1. hydrogen at the Σ5 (310)[001] symmetric tilt grain boundary in fcc iridium, one solute atom per 0.94 nm²: GGA-PBEsol (remark: the same calculation in r2SCAN missed its lab check) segregation energy at the most stable site, relative to an interstitial site in bulk Ir (negative = favorable segregation) -0.76 eV